Simulation summary

Within r2SCAN+D3(BJ), Nb_Ta in S2 Ta1 Te2 W1 (P-6m2) (25% Nb-doped) (remark: doubtful: the cells may differ in a second way, such as a distortion that only some of them made, so their differences needn't come from the stated change) is found to have a lattice constant a of 3.413 Å, a lattice constant c of 13.18 Å, a mean distance from the doped site to its 6 nearest neighbours of 2.497 Å and a change in volume per atom of 0.108 %.
An atomically thin sheet of As1 Sb1 Te3 (C2/m) (2-layer) was studied in optB86b-vdW, where its electron affinity equals 4.42 eV.
Within r2SCAN+rVV10, a (110)-oriented Al1 Ir1 Sc2 surface (P4/mmm) (7.0 Å thick) is found to have a work function of 4.15 eV.
Ag1 Pd9 Sn2 (P4/mmm) was studied in PBEsol, where its density of states within about 0.4 eV of the Fermi level equals 0.782 states/eV per atom.